Calculated properties

The etch step (*Ge)GeCl3 → *GeCl + GeCl2(g) (GeCl2 leaving; once the site has reacted with 2 HCl) on Ge(111) capped by a monolayer of Cl, one on each topmost Ge (1.25 nm² cell) was studied in r2SCAN+rVV10 (remark: this method missed its lab check on barriers; includes the strain of a crowded layer; its electronic state is in doubt), where its kinetic barrier equals 0.40 eV, its energy barrier of the back reaction from the adsorbed products equals 0.71 eV and its overall barrier including desorption (largest rise from any state to a later one) equals 0.40 eV.
Within HSE06 ΔSCF on r2SCAN+rVV10 geometries, a Hf atom (in C9H24HfN3; bonded to 3 N, and to 2 O of the surface) of the adsorbed product of the step O-H* + Hf(NEtMe)4 → O-Hf(NEtMe)3* + HNEtMe on hydroxyl-covered monoclinic ZrO<sub>2</sub>(-111) with a bridging OH density of 4.5 × 10¹⁴ cm⁻² (coverage 0.75 per nm²) (remark: its lab check passed, but had no case like this; its calibration, in a metal, may not carry over; the product may have lower forms; less sure for a transition metal in a compound) is found to have a BE(Hf 4f7/2) relative to E<sub>vac</sub> of the surface prior to adsorption (single-line experimental calibration) of 20.07 eV.
Within r2SCAN+rVV10//rev-vdW-DF2, the bond scission HCOOH(a) → CHOH(a) + O(a) on Mo(110) with an ethylbenzene adlayer of 1.7 molecules/nm² (1.75 nm² cell, PhEt: ethylbenzene) (remark: the same calculation in rev-vdW-DF2 missed its lab check on clean surfaces' barriers; the search may have missed a lower arrangement of the layer) is found to have a reaction barrier measured from the adsorbed reactant of 0.56 eV and an activation barrier for the back reaction starting from separately adsorbed products of 1.70 eV.
Within LAK on r2SCAN geometries, an In atom (neighbours O at 2.12, 2.21, 2.22, 2.23, 2.24 and 2.28 Å; nearest metal Ga at 2.92 Å; 3.62 Å from the defect) at interstitial H (charge 0; as H on metal; nearest metals Zn at 1.7 Å, In at 2.1 Å, Ga at 2.7 Å, Zn at 2.8 Å and Ga at 3.0 Å) in a-InGaZnO<sub>4</sub> obtained at a quenching rate of 270 K ps⁻¹ (remark: a learned potential made the glass; the structure isn't a minimum in HSE06; this form is never the stable one in HSE06) is found to have a N<sub>s</sub>↑ − N<sub>s</sub>↓ in the atom's PAW sphere of -0.001 electrons, a spin-up minus spin-down p occupancy of the atom's PAW sphere of -0.002 electrons and a n<sub>d</sub>↑ − n<sub>d</sub>↓ in the atom's PAW sphere of 0.000 electrons.
Within DLPNO-CCSD(T)/CBS//B3LYP-D4 plus ωB97M-V/SMD solvation, the reaction of HF with Ge(SiH<sub>3</sub>)(OH)<sub>2</sub>–SiH<sub>3</sub> (model compound for SiGe) that cleaves the Ge–Si linkage in aqueous solution (3 further explicit waters, etchant at 1 mol/L, associative path) (remark: this method missed its lab check; the change with temperature is unreliable; ωB97M-V's barriers for Ge and SiGe are far above those from measured etch rates) is found to have a log10(k<sub>Eyring</sub>/s⁻¹) per bond at 80 °C with 1 mol/L etchant of -12.9.
Within rev-vdW-DF2, dissociation of adsorbed cyclo[CH(O)CH<sub>2</sub>CH<sub>2</sub>CHCHCH<sub>2</sub>CH<sub>2</sub>CH] into cyclo[CCH<sub>2</sub>CH<sub>2</sub>CHCH(O)CH<sub>2</sub>CH<sub>2</sub>CH]* and H* on Ir(211) is found to have a length of the breaking C-H bond in the transition state of 1.49 angstrom, a magnitude of the imaginary vibrational wavenumber at the saddle point, slab kept rigid of 703 1/cm, a net atomic Bader charges summed over the adsorbate in the transition state of -0.52 e and a zero-point energy contribution to the forward activation barrier of -0.11 eV.
Mo<sub>2</sub>(O<sub>2</sub>CCF<sub>3</sub>)<sub>4</sub>(s) (molecular crystal, space group P-1, 1 formula unit per primitive cell) was studied in rev-vdW-DF2 (remark: this method missed its lab check on differences between like compounds; melting and decomposition are ignored; this method overstates metal-organics' vapor pressures, on average over tenfold; a very soft mode may overstate the entropy and pressure; this functional's sublimation energies depend on the pseudopotentials), where its decimal logarithm of the saturated vapour pressure in Pa at 25 °C equals -1.6, its decimal logarithm of the saturated vapour pressure in Pa at 50 °C equals 0.0, its decimal logarithm of the saturated vapour pressure in Pa at 100 °C equals 2.6, its decimal logarithm of the saturated vapour pressure in Pa at 150 °C equals 4.5 and its sublimation point at 1 Torr equals 363 K.
Within r2SCAN+rVV10, a free-standing (100) slab of antipolar orthorhombic (Pbca) Hf<sub>0.5</sub>Zr<sub>0.5</sub>O<sub>2</sub> with 6 cation layers (indexed on a 10.0 × 5.2 × 5.1 Å cell, Hf and Zr in alternate planes, with 2 H2O taken up on each face per 27 Å² cell) (remark: not checked against measurements) is found to have an eff. coordination no., cation layer 1 from the surface, avg. of both faces of 6.8, an eff. coordination no., cation layer 2 from the surface, avg. of both faces of 6.8 and an eff. coordination no., cation layer 3 from the surface, avg. of both faces of 6.9.
the reaction tmeda* → CH3N(CH3)CH2CHN(CH3)CH3* + H* on Si-terminated CoSi2(111) (tmeda: tetramethylethylenediamine) was studied in RPBE//rev-vdW-DF2, where its reaction barrier measured from the adsorbed reactant equals 1.21 eV and its energy of the activated complex relative to the reactant in the gas phase equals 1.26 eV.
Within harmonic transition-state theory on RPBE//rev-vdW-DF2, the elementary step SiH<sub>3</sub>I* + * → SiH<sub>3</sub>* + I* on NiSi<sub>2</sub>(111) with Si termination is found to have a log10 of the reverse rate constant in s⁻¹ at 300 °C, per site at unit coverages of 0.1 and a base-10 logarithm of the reactive sticking coefficient at 300 °C of -9.6.
Hf2CoP (space group P21/m) (r2SCAN structure, axes b < a < c) was studied in r2SCAN with spin–orbit coupling, where its ρλ (constant λ, from direction-averaged σ) equals 15.4 ×10⁻¹⁶ Ω m².
Within transition-state theory on HSE06-D3(BJ)//r2SCAN+rVV10 with a ωB97M-V cluster correction, the etch step (*O)2SiF2 + HF(g) → (*O)SiF3 + *OH (HF breaking the Si-O back bond, with a neighbouring group of the surface as the proton's relay; once the site has reacted with 1 HF) on a-SiO<sub>2</sub> with a free-OH surface coverage of 1.4 groups/nm² (at the Si that starts bonded to F at 1.58, F at 1.58, O at 1.59 and O at 1.60 Å, whose 1.60 Å bond breaks, 1.45 nm² cell) (remark: r2SCAN+rVV10 missed its lab check on barriers; one patch of a glass that a learned potential made; one site of one small amorphous model; other bonds change too; the surface is metastable, as it has a lower form) is found to have a decadic logarithm of the barrier-crossing frequency per vacant site in s⁻¹ from the gas at 1 Torr and 25 °C of -14.2, a decadic logarithm of the barrier-crossing frequency per vacant site in s⁻¹ from the gas at 1 Torr and 250 °C of -6.7, a decadic logarithm of the barrier-crossing frequency per vacant site in s⁻¹ from the gas at 1 Torr and 600 °C of -2.7, a log10 of the rate constant in s⁻¹ for reaction from the adsorbed state at 25 °C of -10.5, a log10 of the rate constant in s⁻¹ for reaction from the adsorbed state at 250 °C of -0.6 and a log10 of the rate constant in s⁻¹ for reaction from the adsorbed state at 600 °C of 4.7.
The band of the N-H stretch of weakly hydrogen-bonded NH bonded to two Si (one mode per cell) at the reacting site after the step N-H* + MoF6 → N-MoF5* + HF on β-Si<sub>3</sub>N<sub>4</sub>(0001) with NH<sub>2</sub> and NH coverages of 6.0 and 6.0 nm⁻² (1.5 nm² cell) was studied in PBEsol (remark: not checked against measurements; the product may have lower forms; rough, from few k-points), where its in-plane IR intensity per cell (x + y) equals 56 km/mol.
a freestanding (001)-oriented HfO<sub>2</sub> thin film 6 cation layers thick, cut from the ferroelectric orthorhombic Pca2_1 phase (polar axis c, 1×2 cell, with 2 × (OH⁻ added on the positive face and H⁺ added on the negative face) per 52 Å² cell) was studied in PBEsol on r2SCAN+rVV10 geometries (remark: not checked against measurements; rough, as the bare film leaves this phase), where its reaction energy relative to the bare film per pair of charges added to the surfaces, with uptake of H<sub>2</sub>O (negative if favorable) equals -1.004 eV.
Within ωB97M-V//ωB97X-D3(BJ), the gas-phase dissociation MgCl(NHMe)⁺ → Mg(NHMe)⁺ + Cl (remark: not checked against measurements) is found to have an energy change on dissociation at 0 K of 3.76 eV.
gaseous CoCp(NH3)⁻ (quartet, in loosely held pieces, anion of: ammine(cyclopentadienyl)cobalt) was studied in ωB97X-D3(BJ) (remark: a structure keeps a stray imaginary mode; the ion is at best metastable), where its shortest d(Co–C) equals 2.362 angstrom and its cobalt–nitrogen distance equals 5.395 angstrom.
Within binary-encounter-Bethe (BEB) theory on Hartree-Fock orbitals with an ωB97M-V threshold, gaseous SiHCl2I (name: dichloroiodosilane) (remark: not checked against measurements) is found to have a peak total electron-impact ionisation cross-section of 14.2 Å² and an electron energy at the peak of the ionisation cross section of 63 eV.
the Ca–La pair (neutral atoms, isolated) (lowest electronic state found, the interaction energy over the bare nuclei's repulsion) was studied in scalar-relativistic r2SCAN (remark: not checked against measurements), where its interatomic screening function at 0.25 Å separation equals 0.173, its interatomic screening function at 0.3 Å separation equals 0.133, its interatomic screening function at 0.35 Å separation equals 0.105, its interatomic screening function at 0.4 Å separation equals 0.0845, its interatomic screening function at 0.45 Å separation equals 0.0693 and its interatomic screening function at 0.5 Å separation equals 0.0570.
SiHCH<sub>2</sub>CHCH<sub>2</sub>* decomposition to CH<sub>2</sub>CHCH<sub>2</sub>* + SiH* on an Si-terminated IrSi(011) slab with axes labelled so that b < a < c was studied in rev-vdW-DF2 (remark: this method missed its lab check), where its reaction barrier measured from the adsorbed reactant equals 0.66 eV.
Within ωB97M-V/SMD//B3LYP-D4, the reaction of HF with Si(OH)F<sub>2</sub>–OSi(OH)<sub>3</sub> (model compound for SiO<sub>2</sub>) that cleaves the Si–O linkage in aqueous solution (3 further explicit waters, etchant at 1 mol/L, associative path) (remark: this method missed its lab check) is found to have an electronic energy of the reactant complex relative to the isolated reactants of -48.8 kJ/mol, an electronic energy of the Si–F bond-forming first transition state with respect to the separated reactants of -34.0 kJ/mol, an electronic energy of the first intermediate (adduct) relative to the separated reactants of -68.6 kJ/mol, a TS2 electronic energy (H transfer, vs. free reactants) of -40.4 kJ/mol, an electronic energy of the adduct intermediate IM2 with respect to the separated reactants of -49.3 kJ/mol and an electronic energy change from the separated reactants to transition state 3 (Si-O bond dissociation) of -44.4 kJ/mol.
Within HISS, O interstitial in amorphous In-Ga-Zn-O (In:Ga:Zn = 5:1:3) (at a site where it rests at charge 0 as a peroxide ion, with O bonded to Ga at 2.03 Å, Zn at 2.14 Å, In at 2.37 Å, and O bonded to Zn at 2.13 Å, Zn at 2.21 Å, In at 2.31 Å, Fermi level at the conduction band minimum, against ½O2) (remark: a learned potential made the glass; not checked against measurements, and a related check on crystals missed; a single hole may be bound too weakly; one site in one model) is found to have a formation energy in charge state -1 of -0.15 eV.
Within transition-state theory on r2SCAN-D4//PBE0-D3(BJ), the gas-phase reaction SiHCl3 + H2O → SiCl3(OH) + H2 (remark: not checked against measurements; the barrier from the reactants' complex may be much higher) is found to have a decadic logarithm of the rate per molecule (s⁻¹) at T = 200 °C with 100 Pa of the co-reactant of -11.3, a decadic logarithm of the rate per molecule (s⁻¹) at T = 300 °C with 100 Pa of the co-reactant of -8.8 and a decadic logarithm of the rate per molecule (s⁻¹) at T = 400 °C with 100 Pa of the co-reactant of -7.1.
the He–Nb pair (neutral atoms, isolated) (lowest electronic state found, head-on collision, by centre-of-mass energy) was studied in scalar-relativistic MP2 (remark: not checked against measurements), where its apsis of the collision at 1 eV equals 1.604 angstrom, its apsis of the collision at 3 eV equals 1.399 angstrom, its apsis of the collision at 10 eV equals 1.153 angstrom, its apsis of the collision at 30 eV equals 0.904 angstrom, its apsis of the collision at 100 eV equals 0.639 angstrom and its apsis of the collision at 300 eV equals 0.4422 angstrom.
Cu<sub>2</sub>LiSi (space group Fm-3m) was studied in r2SCAN + Boltzmann transport (remark: this method missed its lab check), where its phonon-limited electrical resistivity at 295 K equals 5.31 μΩ-cm, its phonon-limited electrical resistivity at 373 K equals 6.95 μΩ-cm and its phonon-limited electrical resistivity at 673 K equals 13.0 μΩ-cm.
Within ωB97M-V//r2SCAN+rVV10, the etch reaction GaF3(s) + 3 HCl(g) → GaCl3(g) + 3 HF(g) of bulk solid phase of GaF<sub>3</sub> (space group R-3c) (remark: only r2SCAN+rVV10 has a lab check's verdict) is found to have an overall reaction energy per removed atom of 1.57 eV.
Within ωB97M(2)//PBE0-D3(BJ), the gas-phase reaction As(OMe)3 + H2O → As(OH)(OMe)2 + MeOH (remark: not checked against measurements; the barrier from the reactants' complex may be much higher) is found to have an enthalpy of activation at 298 K (one step, relative to separated reactants) of 100.2 kJ/mol.
The reaction Mo(CO)6 → Mo(CO)5* + CO* at a full inhibitor layer of trimethoxy(propyl)silane (bound by Si(nPr)(OMe)3 → SiC5H13O2* + CH2O* + ½ H2; 2.0 per nm²), less one molecule per cell, on bare W(110) (1.48 nm² cell) was studied in r2SCAN+rVV10 (remark: not checked against measurements; the reference layer relaxed to a lower form), where its E(adsorbed products) − E(separated reactants) equals -5.20 eV.
Within RPBE ΔSCF on r2SCAN+rVV10 geometries, a surface Ru atom (bonded to 9 Ru, and to O and Al of the adsorbate; level with the adsorbate-free surface's top heavy atom) beside intact adsorbed AlMe2(OiPr) on clean Ru(0001) (coverage 0.99 per nm²) (remark: its lab check passed, but had no case like this; at best metastable, as a reacted form is lower) is found to have a Ru 3d5/2 binding energy (referenced to the Fermi level, calibrated to one measured line) of 279.85 eV and a ΔBE(Ru 3d5/2) vs. the substrate peak of -0.15 eV.
ScI3 (space group R-3) was studied in optB88-vdW//rev-vdW-DF2 (remark: not checked against measurements), where its Gibbs free energy of formation at 200 °C from solid Sc and I2 gas at 1 bar (harmonic approximation) equals -1.362 eV atom⁻¹, its Gibbs free energy of formation at 300 °C from solid Sc and I2 gas at 1 bar (harmonic approximation) equals -1.304 eV atom⁻¹ and its Gibbs free energy of formation at 400 °C from solid Sc and I2 gas at 1 bar (harmonic approximation) equals -1.247 eV atom⁻¹.
the gas-phase dissociative ionization e⁻ + SiH2(OMe) → SiH(OMe) + H⁺ + 2 e⁻ was studied in r2SCAN-D4//ωB97X-D3(BJ) (remark: not checked against measurements), where its thermochemical threshold at 0 K equals 16.15 eV.
the Ge–Tc pair (neutral atoms, isolated) (lowest electronic state found, head-on collision, by centre-of-mass energy) was studied in scalar-relativistic CCSD(T) (remark: not checked against measurements), where its apsis of the collision at 1 eV equals 1.782 angstrom, its apsis of the collision at 3 eV equals 1.708 angstrom, its apsis of the collision at 10 eV equals 1.560 angstrom, its apsis of the collision at 30 eV equals 1.356 angstrom, its apsis of the collision at 100 eV equals 1.092 angstrom and its apsis of the collision at 300 eV equals 0.849 angstrom.
Within rev-vdW-DF2//r2SCAN+rVV10, the reaction Al(NH3)2* + 3 F* → Al vacancy + AlF3(NH3)2(g) at a top Al atom (originally bonded to 2 O and 2 F) on amorphous Al2O3 with 7.2 F per nm² (1.11 nm² cell) (remark: not checked against measurements; a state may be metastable; one patch of a glass that a learned potential made; the surface is metastable, as it has a lower form) is found to have a desorption energy of the volatile etch product of 2.60 eV.